First-principles data

- SiH2I adsorbed on Si-terminated C54-TiSi2(111) precovered with 1.7 C6H6 per nm², 1.82 nm² cell: r2SCAN+rVV10//rev-vdW-DF2 (remark: the same calculation in rev-vdW-DF2 missed its lab check on clean surfaces; the clean surface's cell may differ in width) coverage-induced change in adsorption energy from the clean surface (positive if weaker) -0.12 eV
- single O atom adsorbed on Ir(211) with 1.6 preadsorbed hexafluoroacetylacetonate ligands per nm², 1.82 nm² cell, hfac: hexafluoroacetylacetonate: RPBE//rev-vdW-DF2 (remark: the same calculation in rev-vdW-DF2 missed its lab check on clean surfaces; the clean surface's cell may differ in width) coverage-induced change in adsorption energy from the clean surface (positive if weaker) 0.13 eV